Computed values

At the r²SCAN level, monoclinic HgZn<sub>2</sub>CdSSe<sub>3</sub> [Cm] ((001) biaxial strain, ε = +0.75%) shows a calculated band gap of 0.79 eV.

According to PET-OMat-S (machine-learned potential), trigonal ZrNi<sub>2</sub>As<sub>2</sub> [P-3m1] has a C44 of 19.84 GPa, a Poisson's ratio (Voigt–Reuss–Hill average) of 0.393, a longitudinal wave velocity of the polycrystalline aggregate of 4.907 km/s, a speed of sound (shear waves, polycrystal) of 2.063 km/s and a θ<sub>D</sub> from elastic constants of 273.8 K.

According to HSE, rhombohedral CuGePS [R3m] has a lowest zone-center optical phonon frequency (negative if imaginary) of 76.89 cm⁻¹.

At the r²SCAN level, orthorhombic ZrPdGeSi [Pmn2<sub>1</sub>] shows a K<sub>0</sub> of 91 GPa.

At the DFT-LDA level, Sr2IrCu [R3m] shows an electronic DOS in a window of about ±0.2 eV centered on the Fermi energy of 0.549 states/eV per atom and an average Fermi velocity of 2.364 10⁵ m/s.

According to GGA-PBEsol, trigonal TiNbNi<sub>2</sub>Zn<sub>2</sub> [P-3m1] (5 GPa) has a lowest zone-center optical phonon frequency (negative if imaginary) of 106.2 cm⁻¹.

At the r²SCAN level, trigonal SrMgNI [P-3m1] shows a lowest zone-center optical phonon frequency (negative if imaginary) of 44.45 cm⁻¹.

According to GGA-PBEsol, tetragonal dilithium oxide [P4<sub>2</sub>/mnm] (uniaxially strained by +0.75% along [100]) has a calculated band gap of 3.50 eV. Experimentally, unstrained Li2O (Fm-3m) has a band gap of 8.0 eV (single crystal).

At the r²SCAN level, CsZnAs [C2/m] shows a formation enthalpy of -0.56 eV per atom.

According to r²SCAN, triclinic CaIn<sub>2</sub>PbI<sub>5</sub>Br [P1] has a formation enthalpy of -1.15 eV per atom.

At the DFT-LDA level, tetragonal LiY<sub>2</sub>AuO<sub>2</sub>Te<sub>2</sub> [P-4m2] shows a formation enthalpy of -2.20 eV per atom.

According to SevenNet-0 (machine-learned potential), tetragonal Ba<sub>2</sub>CoAuN [P4/mmm] has a formation enthalpy of -0.53 eV per atom.